According to r²SCAN, BiPtTe [P213] has an atomic volume of 25.3 Å^3/atom.
According to r²SCAN+rVV10, tetragonal GaAsO4 (gallium(III) arsenate) [P-42_1m, No. 113] has a magnetic moment of 0.00 Bohr magnetons per atom.
According to r²SCAN, rhombohedral LiSbF6 (lithium antimony hexafluoride) [R-3, No. 148] has a mass density of 3.96 g/cm3, a decomposition energy (negative if stable) of -151 meV atom⁻¹ and a cohesive energy of 3.92 eV atom⁻¹.
According to evGW0 from PBE, tetragonal LiRbS [P4/nmm, No. 129] has a smallest direct gap from eigenvalue self-consistent GW0 of 5.02 eV.
At the r²SCAN level, TmCuGa3 [I4mm] shows an enthalpy of formation of -0.50 eV atom⁻¹.
According to r²SCAN, NdMg [Pm-3m] has a mass density of 4.74 g/cm3, a decomposition energy (negative if stable) of -19 meV atom⁻¹ and a N(E_F) of 1.08 per eV per atom.
At the DFT code (PBEsol) level, AlN: AlN with 1 C, 2 Sc and 1 H added, and 2 Al and 1 N removed, in charge state +1, structure b395e9 shows a ΔE vs. initial structure of -0.89 eV.
According to our DFT code (LDA), ⅓ CH3 + ⅓ OH + ⅓ SiH3 on Si(111) at −3% strain (remark: counted from the hydrogen-terminated face) has a surface stress change of 0.142 N/m.
At the PBE with spin-orbit coupling, by independent particles and with the shift to HSE06's gap, where absorption reaches 1 per μm level, In2ZrI6 [P21/c] (gap: HSE06, wavelength: 589, thickness: 500) shows an absorption onset (α = 1 μm⁻¹) with SOC of 1.93 eV.
At the VASP (PBE) level, the Ag(100) surface at 300 K under an incident Ag flux of 0.02 ML/s shows an energy barrier for adatom migration on a terrace of 0.447 eV, an activation barrier for downward interlayer transport of 0.585 eV, a log₁₀ of the surface density of islands in 1/cm² of 11.89, a bare area fraction of the seed at θ = 1 ML of 31.1 % and a proportion of atoms entering the seed by place exchange of 0.0 %.
At the VASP (PBEsol with hybrid band edges) level, a crystal of germanium grown at 550 °C with gallium impurities at a density of 10^20.35 cm⁻³ shows a log10 of the hole concentration in cm⁻³ of 20.35.
According to HSE (33% exact exchange) defect energies in mass action, ZnTe with 40% CdTe, doped with 10^17.25 cm⁻³ Li, grown at 620 °C with anion share 1 has a log10 of the hole concentration in cm⁻³ of 17.21, a base-10 logarithm of the compensating charge per cubic centimeter of 13.79 and a supersaturation of the dopant of -0.638 eV.
According to r²SCAN, cubic Cd4B6O12Te [I-43m, No. 217] has a magnetic moment of 0.00 Bohr magnetons per atom.
At the HSE level, trigonal ZrMo2O8 (zirconium(IV) molybdate) [P-3m1, No. 164] shows a computed E_g (direct) of 4.69 eV.
At the vdW-DF3-opt2 level, trigonal GaYI [P-3m1, No. 164] shows an atomic volume of 28.3 Å^3/atom.
According to VASP (PBEsol with hybrid band edges), hexagonal 4H-SiC with Al at a doping level of 10^17.8 cm⁻³ (growth conditions: 2100 °C, anion share 1) has a log10 of the hole concentration in cm⁻³ of 15.73, a base-10 logarithm of the compensating charge per cubic centimeter of 14.7, a decimal logarithm of the solubility in atoms per cubic centimetre of 20.24 and a supersaturation of the dopant of -1.74 eV.